BaAg₂Ga [R-3m, No. 166] was studied in PBEsol, where its calculated band-gap energy equals 0.00 eV. Within PBEsol, Bi₃As₅Te₆ [Pm, No. 6] is found to have a calculated band-gap energy of 0.00 eV. NbFe₆Ge₄Si₂ [P6/mmm, No. 191] was studied in PBEsol+DMFT, where its calculated band-gap energy equals 0.00 eV. Cd3SiS2F6 [P-3m1] was studied in DD-r²SCANH, where its calculated band-gap energy equals 5.19 eV. TiTlBr₆ [R-3, No. 148] (on the lattice of TiInBr6) was studied in HSE06, where its calculated band-gap energy equals 0.00 eV. Mg₃BN₃ [P4/mmm, No. 123] was studied in HSE06, where its calculated band-gap energy equals 1.32 eV. Mn4Co2SnSi [P-4m2] (on the lattice of Mn4Co2SiGe) was studied in r2SCAN (remark: doubtful), where its calculated band-gap energy equals 0.00 eV. BaAuBi [P6₃/mmc, No. 194] was studied in HSE06, where its calculated band-gap energy equals 0.00 eV. Within LMBJ, CrRuP [Pnma, No. 62] (at 7.5 GPa) is found to have a calculated band-gap energy of 0.34 eV. Within OFR2, C₁₀H₁₄MgN₄O₈ [P-1, No. 2] (at 1 GPa) is found to have a calculated band-gap energy of 3.17 eV. Within HSE06, LaY₂RhPd₂Al₃ [Amm2, No. 38] (+3% uniaxial strain along [001]) is found to have a calculated band-gap energy of 0.00 eV. Within PBEsol+SOC, Ta₅WV₄ [P4/mmm, No. 123] is found to have a calculated band-gap energy of 0.00 eV. Within M06, Sr₂LaTaO₆ [C2/m, No. 12] is found to have a calculated band-gap energy of 5.94 eV. Ta₄NbC₄ [I4/m, No. 87] was studied in r2SCAN, where its calculated band-gap energy equals 0.00 eV. Within PBEsol+SOC, LuScSb [I4/mmm, No. 139] is found to have a calculated band-gap energy of 0.00 eV. GdI₃O₉ [P2₁/c, No. 14] was studied in revPBE0, where its calculated band-gap energy equals 5.17 eV. Within DSH, Na₃Nb₂S₁₁ [C2/c, No. 15] is found to have a calculated band-gap energy of 2.70 eV. Within CAM-B3LYP, ordered HgS₀.₂₅Te₀.₇₅ [P3m1, No. 156] (remark: doubtful) is found to have a calculated band-gap energy of 0.93 eV. Ca₂GeP₂ [Cmc2₁, No. 36] was studied in HSE06, where its calculated band-gap energy equals 0.70 eV. Within LDA, Ca₂Pd₆B [Fm-3m, No. 225] is found to have a calculated band-gap energy of 0.00 eV. NiAg₂Cu₃Sn₆ [P3m1, No. 156] was studied in LDA, where its calculated band-gap energy equals 0.00 eV. Within evGW@r²SCAN, tetragonal CaTiO3 [I4/mcm] is found to have a calculated band-gap energy of 4.97 eV. In the lab, CaTiO3 (Pnma) shows a band gap of 3.4 eV. Within BLYP, Mn2SbN [P-6m2] (remark: not the ground state) is found to have a calculated band-gap energy of 0.00 eV. Within HSE06, Cs₂K₄I₅Br [Amm2, No. 38] (+1.8% shear strain between [001] and [010]) is found to have a calculated band-gap energy of 4.78 eV. Within WC, TaMnIr6 [P4/mmm] (spins up-up-down) is found to have a calculated band-gap energy of 0.00 eV. Within r2SCAN, Mo₂Ag₃Co₃ [Amm2, No. 38] (-1.5% uniaxial strain along [010]) is found to have a calculated band-gap energy of 0.00 eV. Within optB86b-vdW, Ba2SnTe3 [C2/c] is found to have a calculated band-gap energy of 1.76 eV. Sc4Sb2Se9 [Cm] was studied in r²SCAN+rVV10, where its calculated band-gap energy equals 0.96 eV. Mo2C [Pbcn] (+0.5% biaxial strain in the (100) plane) was studied in OFR2, where its calculated band-gap energy equals 0.00 eV. Measurements on unstrained Mo2C (alpha-Mo2C, orthorhombic, Pbcn) find a band gap of 0 eV (a metal, no gap). Within HSE06, InAl4As4Sb [I-4m2] is found to have a calculated band-gap energy of 1.62 eV. Within vdW-DF3-opt2, stannite Cu₂ZnGeSe₄ (+2% biaxial strain in the (100) plane, other dimensions held) is found to have a calculated band-gap energy of 0.00 eV. Experimentally, unstrained Cu2ZnGeSe4 (tetragonal) has a band gap of 1.63 eV. Within HISS, Ta₆W₅Ru [Immm, No. 71] is found to have a calculated band-gap energy of 0.00 eV.